Calculated properties

Crystal & Symmetry & Case & Theory & Remark & Result \\
\hline
an extra Ru atom in amorphous In2O3 & - & charge 0, mean over cells' lowest sites & DD-PBE0 on r2SCAN geometries & not checked against measurements; a learned potential made the glass; charge or spin leaves the guest in some cells; an electronic state is unsure & E_sol vs. isolated Ru atom -4.62 eV \\
a-InGaZnO (In:Ga:Zn = 4:2:3) & - & In atom (bonded to 7 O; 3.69 Å from the defect) at an O vacancy holding one H (charge +1; as H on metal; the missing O was bonded to 2 In and 2 Zn; nearest metals Zn at 1.8 Å, Zn at 1.9 Å, In at 2.0 Å, In at 2.6 Å and In at 3.7 Å) & DFT (r2SCAN) & not checked against measurements; a learned potential made the glass; without the cell's charged background, about 0.2 eV higher per unit of positive charge; with the core hole its sign may differ & initial-state indium 1s core-electron binding energy minus its mean value in the film without defects 0.70 eV; defect-induced initial-state shift in the In 1s binding energy of the same atom 0.00 eV \\
zirconium boride & P6/mmm, no. 191 & AlB2-type, (10-10)[0001] shear, other stress components relaxed & DFT (r2SCAN) & past the peak, where the crystal may have given way & strain perpendicular to the slip plane at a shear strain of 27.6% 19.0 % \\
amorphous gallium-zinc oxide (1:1 Ga:Zn) & - & Zn atom (neighbours O at 1.92, 1.99 and 2.04 Å; nearest metal Ga at 2.54 Å; 1.7 Å from the defect) at an O vacancy holding one H (charge 0; as H on metal; the missing O was bonded to 1 Ga and 2 Zn; nearest metals Ga at 1.6 Å, Zn at 1.7 Å, Zn at 2.3 Å, Ga at 3.2 Å and Ga at 3.4 Å) & DFT (r2SCAN) & not checked against measurements; a learned potential made the glass; the isotropic part lacks core polarization; this form is never the stable one in HSE06 & a_iso(⁶⁷Zn) 363 MHz; ⁶⁷Zn hyperfine principal value (smallest in magnitude) 348 MHz; ⁶⁷Zn hyperfine tensor eigenvalue of second-largest magnitude 352 MHz; zinc-67 principal hyperfine parameter A of largest magnitude 388 MHz \\
N-substituted m-phase HfO2 (P21/c) with an anion-site N fraction of 3.12% and a compensating O-vacancy fraction of 1.56% & - & no external stress, supercell composition Hf32O61N2 & DFT-PBEsol & not checked against measurements & smallest of the three pseudocubic lattice parameters 5.106 Å; intermediate pseudocubic lattice parameter 5.173 Å; maximum pseudocubic lattice parameter 5.276 Å \\
the reaction cyclo[C(CH2CH3)CH2CH2CH2CH]* → cyclo[C(CH2CH3)CH2CH2CHCH]* + H* on Si-terminated CoSi2(111) & - & - & RPBE//rev-vdW-DF2 & the reactant is unbound in this method, so this means little & reaction barrier measured from the adsorbed reactant 1.17 eV \\
4H-SiC & P63mc & S on Si's site, in its lowest form at each charge & hybrid DFT (HSE06) & the same atoms are lower as another defect; not checked against measurements & ε(2+/+) − E_v 2.05 eV; pressure dependence of the (+2/+1) level above E_V, d(E_T − E_V)/dP 31 meV/GPa; ∂(E_CBM − ε(+2/+1))/∂P -28 meV/GPa \\
(110) facet of MgF2 & - & ligand transfer F* + HCl → Cl* + HF, which hands Cl to a top Mg atom (originally bonded to 5 F), cell area 1.58 nm² & r2SCAN+rVV10 & the ligand ends on another atom & ZPE(separated products) − ZPE(separated reactants) 0.04 eV \\
the aqueous cleavage of the Si-O bond of SiF3-OSi(OH)F2 (a cluster model of SiO2) by F⁻ & - & 3 further explicit waters, etchant at 1 mol/L, an alternative to the lowest path found, associative path & r2SCAN-D4/SMD//B3LYP-D4 & this method missed its lab check; rough, as a constrained structure stands in for a saddle; the vibrations don't confirm a saddle & effective activation Gibbs energy at 25 °C (maximum rise above the lowest preceding minimum, reactants included) 41.2 kJ mol⁻¹ \\
Sr/F co-substituted anatase TiO2 with 1 Sr on the Ti sublattice and 2 F on the O sublattice per 16 f.u. & - & most stable ordering identified (P-4m2), optimized at zero stress & HSE06 on r2SCAN+rVV10 geometries & not checked against measurements & theoretical bandgap energy 3.70 eV \\
Ta(NH3)I4* on the N-terminated ε-TaN(10-11) surface & - & - & r2SCAN+rVV10//rev-vdW-DF2 & the same calculation in rev-vdW-DF2 missed its lab check; some starts fell apart, so it may be short-lived & formation energy taking Ta(s), HI(g), NH3(g) and H2(g) as the reference states -9.39 eV \\
methylated amorphous SiO2 (a model of SiOCH), with 2.8 Si-CH3 and 1.4 OH per nm² & - & reaction C3H9Si* + NH3 → C3H11NSi + H* at a full inhibitor layer of (dimethylamino)trimethylsilane (bound by SiMe3(NMe2) + H* → SiC3H9* + C2H7N; 0.7 per nm²), 1.45 nm² cell, gas at 10 Pa & transition-state theory on HSE06-D3(BJ)//r2SCAN+rVV10 & r2SCAN+rVV10 missed its lab check on layers' densities and losses; one patch of a glass that a learned potential made; the slab may have a lower form & Arrhenius activation energy E_a with the adsorbed state as initial state, T = 250 °C 1.48 eV; log10[k(250 °C)/s⁻¹] for the adsorbed precursor state reacting -4.4; log10(k_rev/s⁻¹) at 250 °C 2.3; Arrhenius activation energy for desorption of the gaseous product at 250 °C 0.85 eV; log10 of the rate coefficient for desorption of the gaseous product in s⁻¹ at 250 °C 9.8; log10 of the reaction probability per impingement at T = 250 °C -16.0 \\
bond cleavage in adsorbed HCN yielding CN* + H* on the Mo/Si termination of tetragonal MoSi2(110) & - & - & rev-vdW-DF2 & this method missed its lab check; a much lower path may exist & reaction barrier measured from the adsorbed reactant 1.58 eV; apparent activation energy relative to the gas-phase reactant -0.65 eV \\
threefold-coordinated Ga atom with one dangling bond and three N neighbours, near the interface between SiO2 and the polar faces of GaN & - & 0.7 Å into the GaN from interface 1, the Ga face, (0001), of GaN against SiO2, total charge 0, reaction: Ga-H + H2O → Ga-OH + H2 & r2SCAN+rVV10 & one path at one site in one model; an end point may not be fully relaxed; the path dips below its end; not checked against measurements & ΔE_rxn 2.17 eV \\
metallic rhodium & Fm-3m, no. 225 & inclusion of four hexagonally stacked layers on (111), for the two interfaces together & PBEsol on r2SCAN geometries & not checked against measurements & fault energy per unit area 464 mJ/m² \\
amorphous InGaZnO4 generated with a cooling rate of 270 K/ps & - & O atom (bonded to 1 Ga and 3 Zn; 3.17 Å from the defect) at an O vacancy (charge 0; the missing O was bonded to 1 In and 2 Zn; nearest metals Zn at 1.7 Å, Zn at 1.7 Å, In at 2.5 Å, Ga at 3.6 Å and Zn at 3.6 Å) & DFT (r2SCAN) & not checked against measurements; a learned potential made the glass; with the core hole its sign may differ & initial-state oxygen 1s core-electron binding energy minus its mean value in the film without defects 0.51 eV; defect-induced initial-state shift in the O 1s binding energy of the same atom 0.19 eV \\
reaction Al(N(CH3)2)3Br* → Al(N(CH3)2)2Br* + N(CH3)2* on Al-terminated γ-TiAl(110) & - & - & r2SCAN+rVV10//rev-vdW-DF2 & the same calculation in rev-vdW-DF2 missed its lab check; the slab's lower magnetic state isn't used & reaction barrier measured from the adsorbed reactant 0.62 eV \\
gas-phase ion-pair formation e⁻ + SiH(NHMe) → SiH⁻ + NHMe⁺ (rearranged) + e⁻ & - & - & r2SCAN-D4//ωB97X-D3(BJ) & not checked against measurements & thermochemical threshold E_th(0 K) 8.85 eV \\
reaction 10/3 Al3Ti(s) + TiCl4(g) → 13/3 TiAl2(s) + 2/3 [AlCl3]2(g) & - & - & RPBE//rev-vdW-DF2 & this method missed its lab check, putting depositions too far uphill & ΔE_el for the reaction -0.10 eV; free energy of reaction, ΔG_r, at 200 °C and a partial pressure of 1 bar for each gas 0.18 eV; free energy of reaction, ΔG_r, at 300 °C and a partial pressure of 1 bar for each gas 0.24 eV; free energy of reaction, ΔG_r, at 400 °C and a partial pressure of 1 bar for each gas 0.29 eV \\
the gas-phase dissociative electron attachment e⁻ + BCl2(SMe) → BCl(SMe)⁻ + Cl & - & - & CCSD(T)//ωB97X-D3(BJ) & not checked against measurements & thermochemical threshold E_th(0 K) 3.87 eV \\
ordered Hf0.5Zr0.5O2 & Pc, no. 7 & Pt atom occupying a Hf lattice site, spin magnetic moments of 1 and 0 μB in charge states -1 and -2, respectively, metastable in charge state -2 & DD-r2SCAN & - & ε(-/2-) − E_v 3.48 eV; E_c − ε(-/2-) 2.85 eV \\
gaseous Cu(OEt) & - & name: ethoxocopper & ωB97X-D3(BJ) & - & zero-point energy 1.888 eV \\
(100) HfF4 with one additional HfF4 unit & - & reaction HfCl2* + F* + SiCl4(g) → HfCl3* + SiFCl3(g) at the added Hf atom (originally bonded to 6 F), cell area 1.52 nm² & HSE06-D3(BJ)//r2SCAN+rVV10 & not checked against measurements & ligand uptake energy (negative = exothermic) -0.41 eV \\
polar o-ZrO2 with 6.25% of the cations replaced by Sr and 3.12% of the O sites left vacant as compensation & - & (111)-oriented film, ε = 0% (biaxial), one Zr30Sr2O62 special quasirandom structure, monodomain, x1 along the long cell axis, x3 along P referenced to fluorite & r2SCAN+rVV10 & - & e33 (clamped-ion) 0.55 C/m2; e33, ionic part -2.13 C/m2; clamped-ion elastic modulus C33 399 GPa \\